Calculated properties

With transition-state theory on optB88-vdW//r2SCAN+rVV10, we obtain for the reaction RuO4 → RuO3* + O* at a full inhibitor layer of CF3COOH (bound by CF3COOH → C2O2F3* + ½ H2; 5.6 per nm²) on TiN (100), bare (10 Pa gas pressure, 1.78 nm² cell) (remark: not checked against measurements; from a constrained structure, not a true saddle; its electronic state is in doubt; other bonds change too; the inhibitors move aside, over an unknown barrier; the product can fall back, so it assumes a further step that takes 1 s; the top is only an upper limit; the top may be a constrained point on the way into the layer; with estimated vibrations) a log10(net TOF / s⁻¹) at 250 °C, without competing reactions of -18.7. Calculations on the reaction Hf(NMe2)4 → C8H23HfN4* + H* (by C-H scission; Hf(NMe2)4 = tetrakis(dimethylamido)hafnium) at a full inhibitor layer of FC6H4NH2 (bound by FC6H4NH2 → C6H5NF* + ½ H2; 2.7 per nm²) on clean W(110) surface (10 Pa gas pressure, 1.48 nm² cell) with transition-state theory on optB88-vdW//r2SCAN+rVV10 (remark: not checked against measurements; a product has no bond to the surface, and might desorb; other bonds change too; with estimated vibrations) yield a log10(net TOF / s⁻¹) at 150 °C, without competing reactions of 4.1, a log10(net TOF / s⁻¹) at 250 °C, without competing reactions of 4.1 and a log10(net TOF / s⁻¹) at 350 °C, without competing reactions of 4.0. Calculations on the reaction C2H5S* → C2H5* + S* at a full inhibitor layer of ethanethiol (bound by EtSH → C2H5S* + ½ H2; 6.1 per nm²) on clean Cu(111) surface (cell footprint 1.48 nm²) with transition-state theory on optB88-vdW//r2SCAN+rVV10 (remark: r2SCAN+rVV10 missed its lab check on layers' densities and losses; a higher saddle may lie on the way; a lower path may exist; a surface atom is also pulled from its site; the product can fall back, so it assumes a further step that takes 1 s; the products may lie far above their lowest places; with estimated vibrations) yield a log10(net TOF / s⁻¹) at 150 °C, without competing reactions of -4.4, a log10(net TOF / s⁻¹) at 250 °C, without competing reactions of -3.6, a log10(net TOF / s⁻¹) at 350 °C, without competing reactions of -3.1 and a log10(net TOF / s⁻¹) at 450 °C, without competing reactions of -2.7. With transition-state theory on rev-vdW-DF2//r2SCAN+rVV10, we obtain for the reaction [C6H4N3]* + Hf(NMe2)4 → NMe2* + [C6H4N3]Hf(NMe2)3* (Hf(NMe2)4 = tetrakis(dimethylamido)hafnium) at a full inhibitor layer of benzotriazole (bound by benzotriazole + OH* → C6H4N3* + H2O; 4.2 per nm²) on a-HfO2 (6.7 OH/nm²) (10 Pa gas pressure, 1.19 nm² cell) (remark: not checked against measurements; a product has no bond to the surface, and might desorb; from a constrained structure, not a true saddle; one patch of a glass that a learned potential made; with estimated vibrations) a log10(net TOF / s⁻¹) at 150 °C, without competing reactions of -30.6, a log10(net TOF / s⁻¹) at 250 °C, without competing reactions of -26.2 and a log10(net TOF / s⁻¹) at 350 °C, without competing reactions of -23.2. Calculations on the reaction OH* + Si(OH)(OtBu)3 → C12H27O4Si* + H2O (Si(OH)(OtBu)3 = tris(tert-butoxy)(hydroxy)silane) at a full inhibitor layer of (dimethylamino)trimethylsilane (bound by SiMe3(NMe2) + H* → SiC3H9* + C2H7N; 0.7 per nm²) on methylated amorphous SiO2 (a model of SiOCH), with 2.8 Si-CH3 and 1.4 OH per nm² (1.45 nm² cell, gas at 10 Pa) with transition-state theory on ωB97M-V//r2SCAN+rVV10 (remark: not checked against measurements; one patch of a glass that a learned potential made; the slab may have a lower form; with estimated vibrations) yield a log10(net TOF / s⁻¹) at 150 °C, without competing reactions of -13.6, a log10(net TOF / s⁻¹) at 250 °C, without competing reactions of -11.7 and a log10(net TOF / s⁻¹) at 350 °C, without competing reactions of -10.4. With transition-state theory on rev-vdW-DF2//r2SCAN+rVV10, we obtain for the reaction Ir(acac)3 → C15H20IrO6* + H* (by C-H scission; Ir(acac)3 = tris(acetylacetonato)iridium) at a full inhibitor layer of (dimethylamino)trimethylsilane (bound by SiMe3(NMe2) → SiC5H14N* + ½ H2; 1.9 per nm²), less one molecule per cell, on clean Ru(0001) surface (10 Pa gas pressure, 1.57 nm² cell) (remark: not checked against measurements; assumes that the H is carried off; with estimated vibrations) a log10(net TOF / s⁻¹) at 150 °C, without competing reactions of 4.1, a log10(net TOF / s⁻¹) at 250 °C, without competing reactions of 3.5 and a log10(net TOF / s⁻¹) at 350 °C, without competing reactions of 2.1. With transition-state theory on HSE06-D3(BJ)//r2SCAN+rVV10, we obtain for the reaction [C2H3O2]* + HfCl4 → Cl* + [C2H3O2]HfCl3* at a full inhibitor layer of acetic acid (bound by AcOH + OH* → C2H3O2* + H2O; 4.5 per nm²), less one molecule per cell, on hydroxylated m-ZrO2(-111) with 4.5 bridging OH/nm² (10 Pa gas pressure, 1.33 nm² cell) (remark: not checked against measurements; a higher saddle may lie on the way; an unconfirmed saddle; in the adsorbed product the ligand only bridges to the surface; the product can fall back, so it assumes a further step that takes 1 s; with estimated vibrations) a log10(net TOF / s⁻¹) at 150 °C, without competing reactions of 3.8, a log10(net TOF / s⁻¹) at 250 °C, without competing reactions of 3.3 and a log10(net TOF / s⁻¹) at 350 °C, without competing reactions of 2.8. With transition-state theory on HSE06-D3(BJ)//r2SCAN+rVV10, we obtain for the reaction O-[C4H12NSi]* + MoCl5 → O-MoCl4* + [C4H12NSi]Cl at a full inhibitor layer of bis(dimethylamino)dimethylsilane (bound by SiMe2(NMe2)2 + H* → SiC4H12N* + C2H7N; 2.0 per nm²) on native oxide of molybdenum, modeled as amorphous MoO3 with 4.1 OH per nm² (10 Pa gas pressure, 1.46 nm² cell) (remark: not checked against measurements; a structure isn't fully relaxed; one patch of a glass that a learned potential made; with estimated vibrations) a log10(net TOF / s⁻¹) at 250 °C, without competing reactions of -1.5, a log10(net TOF / s⁻¹) at 400 °C, without competing reactions of -1.5 and a log10(net TOF / s⁻¹) at 550 °C, without competing reactions of -1.4.